Calculated properties

3-monolayer-thick MoS<sub>2</sub> film stacked as AbA CaC AbA, stacking notation starts at the bottom, capitals mark anions; rev-vdW-DF2 with spin-orbit coupling (remark: not checked against measurements); VB edge position at Γ relative to E<sub>vac</sub> on the upper side -5.622 eV; proportion of the valence-band-edge state localised in layer 1 from the bottom 22 %; proportion of the valence-band-edge state localised in layer 2 from the bottom 56 %; proportion of the valence-band-edge state localised in layer 3 from the bottom 22 %; conduction-band minimum (CBM) located 0.53 of the way from Γ to K, measured from the upper-surface vacuum level -4.578 eV; CBM weight on layer 1 from the bottom 22 %
4-layer stack of WSi2N4 in AbBcBbA BcCaCcB AbBcBbA BcCaCcB stacking, stacking notation starts at the bottom, capitals mark anions; LDA (remark: not checked against measurements); VB edge position relative to E<sub>vac</sub> on the upper side -5.171 eV; conduction band edge with respect to the vacuum level above the slab -3.279 eV
a 4-layer stack of H-MoTe2 in AbA CaC AbA BaB stacking, sites lettered from the bottom, anions in capitals; LDA (remark: not checked against measurements); VB edge position relative to E<sub>vac</sub> on the upper side -5.004 eV; conduction band edge with respect to the vacuum level above the slab -4.237 eV
an antiparallel bilayer of HfSe2 in AbC AcB stacking, at -4% biaxial strain, sites lettered from the bottom, anions in capitals; LDA (remark: not checked against measurements; rough, as the gap is nearly or fully closed); VB edge position relative to E<sub>vac</sub> on the upper side -5.031 eV; conduction band edge with respect to the vacuum level above the slab -5.424 eV
stack of α-In2Se3 (fourfold side down), α-In2Se3 (fourfold side down) and α-In2Se3 (fourfold side up) (bottom to top) in AbBcA CbBaC AcBbA stacking, stacking notation starts at the bottom, capitals mark anions; optB86b-vdW (remark: not checked against measurements; rough, as the gap is nearly or fully closed); VB edge position relative to E<sub>vac</sub> on the upper side -5.177 eV; conduction band edge with respect to the vacuum level above the slab -5.233 eV
3-layer stack of BN in Ab Bc Cb stacking, stacking notation starts at the bottom, capitals mark anions; LDA (remark: not checked against measurements); VB edge position relative to E<sub>vac</sub> on the upper side -5.987 eV; conduction band edge with respect to the vacuum level above the slab -1.926 eV
a 5-layer stack of WS2 in AbA BcB CaC BcB CbC stacking, sites lettered from the bottom, anions in capitals; optB86b-vdW (remark: not checked against measurements); VB edge position relative to E<sub>vac</sub> on the upper side -5.306 eV; conduction band edge with respect to the vacuum level above the slab -4.205 eV
an SnS-type monolayer of GeS, at +4% strain along the zigzag axis with the other axis held, relaxed from a polar start; HSE06 on r²SCAN+rVV10 geometries (remark: not checked against measurements); VB edge position at Γ relative to E<sub>vac</sub> on the upper side -5.576 eV; conduction-band minimum (CBM) located 0.77 of the way from Γ to Y, measured from the upper-surface vacuum level -3.012 eV
antiparallel bilayer of MoSi2N4 in AbBcBbA CbBaBbC stacking, stacking notation starts at the bottom, capitals mark anions; LDA (remark: not checked against measurements); VB edge position relative to E<sub>vac</sub> on the upper side -5.523 eV; conduction band edge with respect to the vacuum level above the slab -3.813 eV
HfS<sub>2</sub>/Ga<sub>2</sub>S<sub>3</sub> heterobilayer with polar α-In<sub>2</sub>Se<sub>3</sub>-type Ga<sub>2</sub>S<sub>3</sub>, 1×1 HfS<sub>2</sub> on the octahedral side of a 1×1 polar layer, the latter strained to match with its dipole pointing away from the interface; optB86b-vdW (remark: not checked against measurements); VB edge position relative to E<sub>vac</sub> on the upper side -6.488 eV; conduction band edge with respect to the vacuum level above the slab -5.359 eV
5-layer stack of WSe2 in AbA BaB AcA CaC AcA stacking, stacking notation starts at the bottom, capitals mark anions; LDA (remark: not checked against measurements); VB edge position relative to E<sub>vac</sub> on the upper side -5.083 eV; conduction band edge with respect to the vacuum level above the slab -4.141 eV
AbA-BcB-AbA-stacked WSe<sub>2</sub>/MoSe<sub>2</sub>/WSe<sub>2</sub> heterotrilayer, stacking listed bottom to top, anions in uppercase, layers strained to a common in-plane lattice constant; HSE06 on r²SCAN+rVV10 geometries (remark: not checked against measurements); VB edge position at Γ relative to E<sub>vac</sub> on the upper side -5.364 eV; proportion of the valence-band-edge state localised in layer 1 from the bottom 24 %; proportion of the valence-band-edge state localised in layer 2 from the bottom 53 %; proportion of the valence-band-edge state localised in layer 3 from the bottom 24 %; CBM energy at the K point referenced to the top-surface vacuum level -3.752 eV; CBM weight on layer 1 from the bottom 0.00 %
AbA BaB AbA stacked MoS<sub>2</sub>/MoS<sub>2</sub>/WS<sub>2</sub> heterostructure with WS<sub>2</sub> on top, stacking listed bottom to top, anions in uppercase, layers strained to a common in-plane lattice constant; rev-vdW-DF2 (remark: not checked against measurements); VB edge position relative to E<sub>vac</sub> on the upper side -5.551 eV; conduction band edge with respect to the vacuum level above the slab -4.474 eV
a CuInP2S6-type monolayer of CuInP2S6, at -2% biaxial strain, relaxed from a polar start, dipole pointing up; HSE06 on r²SCAN+rVV10 geometries (remark: not checked against measurements); VB edge position at Γ relative to E<sub>vac</sub> on the upper side -6.409 eV; vacuum-aligned CBM at the Gamma point (top-side vacuum reference) -3.413 eV
antiparallel bilayer SnSe<sub>2</sub> with AbC AcB stacking, under +2% biaxial strain, stacking listed bottom to top, anions in uppercase; HSE06 on r²SCAN+rVV10 geometries (remark: not checked against measurements); vacuum-aligned VBM (top-side vacuum, at fractional distance 0.33 from Γ to M) -6.646 eV; proportion of the valence-band-edge state localised in layer 1 from the bottom 58 %; proportion of the valence-band-edge state localised in layer 2 from the bottom 42 %; energy of the conduction band bottom at M with the top-side vacuum level set to zero -5.257 eV; CBM weight on layer 1 from the bottom 37 %; CBM weight on layer 2 from the bottom 63 %
5-layer stack of InSe in AbbA BccB CaaC AbbA BccB stacking, stacking notation starts at the bottom, capitals mark anions; optB86b-vdW (remark: not checked against measurements); VB edge position relative to E<sub>vac</sub> on the upper side -5.572 eV; conduction band edge with respect to the vacuum level above the slab -4.975 eV
a bilayer of H-WSTe (Te-W-S from the bottom) on WSe2 in AbA CbC stacking, sites lettered from the bottom, anions in capitals, strained to a common lattice; HSE06 on r²SCAN+rVV10 geometries (remark: not checked against measurements); VB edge position at Γ relative to E<sub>vac</sub> on the upper side -6.173 eV; proportion of the valence-band-edge state localised in layer 1 from the bottom 2 %; proportion of the valence-band-edge state localised in layer 2 from the bottom 98 %; CBM energy at the K point referenced to the top-surface vacuum level -5.019 eV; CBM weight on layer 1 from the bottom 100 %; CBM weight on layer 2 from the bottom 0.00 %
HfSe<sub>2</sub>/Ga<sub>2</sub>Se<sub>3</sub> heterobilayer with polar α-In<sub>2</sub>Se<sub>3</sub>-type Ga<sub>2</sub>Se<sub>3</sub>, 1×1 overlayer on a 1×1 polar substrate strained to fit, tetrahedral side up, substrate P↑ (toward HfSe<sub>2</sub>); rev-vdW-DF2 with spin-orbit coupling (remark: not checked against measurements; rough, as the gap is nearly or fully closed); vacuum-aligned VBM (top-side vacuum, at fractional distance 0.28 from Γ to M) -5.191 eV; proportion of the valence-band-edge state localised in layer 1 from the bottom 100 %; proportion of the valence-band-edge state localised in layer 2 from the bottom 0.00 %; energy of the conduction band bottom at M with the top-side vacuum level set to zero -5.197 eV; CBM weight on layer 1 from the bottom 2 %; CBM weight on layer 2 from the bottom 98 %
antiparallel bilayer of GaSe in AbbA BaaB stacking, stacking notation starts at the bottom, capitals mark anions; LDA (remark: not checked against measurements); VB edge position relative to E<sub>vac</sub> on the upper side -5.632 eV; conduction band edge with respect to the vacuum level above the slab -4.030 eV
antiparallel bilayer PtS<sub>2</sub> with AbC AcB stacking, P = 8 GPa along the layer normal, ABC notation starting at the bottom, uppercase for anion sites; rev-vdW-DF2 with spin-orbit coupling (remark: not checked against measurements); E<sub>VBM</sub> relative to the top-surface vacuum level, at k = Γ + 0.20(K − Γ) -5.632 eV; proportion of the valence-band-edge state localised in layer 1 from the bottom 57 %; proportion of the valence-band-edge state localised in layer 2 from the bottom 43 %; lowest conduction-band energy referred to the vacuum above (at 0.50 of the way from the zone centre to M) -4.841 eV; CBM weight on layer 1 from the bottom 36 %; CBM weight on layer 2 from the bottom 64 %
bilayer of α-In2Se3-type In2S3 (fourfold side up) on α-In2Se3-type In2S3 (fourfold side down) in AbBcA CaBbC stacking, stacking notation starts at the bottom, capitals mark anions; optB86b-vdW (remark: not checked against measurements); VB edge position relative to E<sub>vac</sub> on the upper side -5.635 eV; conduction band edge with respect to the vacuum level above the slab -4.666 eV
two-layer vdW heterostructure stacked AbA BcB with WSe<sub>2</sub> beneath WSSe (Se-W-S from the bottom), stacking listed bottom to top, anions in uppercase, layers strained to a common in-plane lattice constant; optB86b-vdW (remark: not checked against measurements); VB edge position relative to E<sub>vac</sub> on the upper side -5.847 eV; conduction band edge with respect to the vacuum level above the slab -4.522 eV